{"formula": "pristine Si(001)(2×1)", "case": "band of the symmetric Si-Cl stretch of Cl bonded to Si (mixed with the Si-Si stretch of SiH bonded to two Cl and Si; one mode per cell) at the reacting site after the step SiH2Cl2(g) → SiHCl2* + H* (at the two atoms of one dimer (bare Si and bare Si)), 2.4 nm² surface cell", "xc": "rev-vdW-DF2", "remark": "the product may have lower forms", "mean length of the bonds involved in the stretch [Å]": 2.071}
{"formula": "a-SiO₂ terminated by OH at an areal density of 4.1 nm⁻²", "case": "band of the Si-O stretch of OH bonded to Si (mixed with the motion of the slab's own bonds; the higher in wavenumber of 2 such; one mode per cell) at the reacting site before the step O-H* + Si2Cl6 → O-Si(SiCl3)Cl2* + HCl (SiCl3 = trichlorosilyl), 1.5 nm² surface cell", "xc": "r²SCAN+rVV10", "remark": "one small patch, and a learned potential made the glass", "mean length of the bonds involved in the stretch [Å]": 1.620, "longitudinal Cartesian force constant between the bonded atoms [eV/Å²]": 28.6, "contrib. of named motion to band [%]": 66}
{"formula": "β-Si₃N₄(0001) covered with NH₂ (6.0 nm⁻²) and NH (6.0 nm⁻²)", "case": "band of the N-H stretch of weakly hydrogen-bonded NH bonded to two Si (mixed with the antisymmetric N-H stretch of NH2 bonded to Hf and Si; one mode per cell) at the reacting site after the step N-H* + Hf(NMe2)4 → N-Hf(NMe2)3* + HNMe2, 1.5 nm² surface cell", "xc": "r²SCAN+rVV10", "remark": "the product may have lower forms", "mean length of the bonds involved in the stretch [Å]": 1.012, "longitudinal Cartesian force constant between the bonded atoms [eV/Å²]": 41.2, "contrib. of named motion to band [%]": 77, "H-bond contact distance between H and N [Å]": 2.23}
{"formula": "hydroxylated m-HfO₂(-111) (2.3 terminal OH and 2.3 μ-OH per nm²)", "case": "band of the Hf-O stretch of OH bonded to Hf (one mode per cell) at the reacting site before the step (O)2HfCl2* + H2O → (O)2HfCl(OH)* + HCl (earlier: HfCl4 binds at O-H and loses Cl as HCl, then the grafted group loses Cl as HCl to another O-H), 1.3 nm² surface cell", "xc": "GGA-PBEsol", "mean length of the bonds involved in the stretch [Å]": 2.006}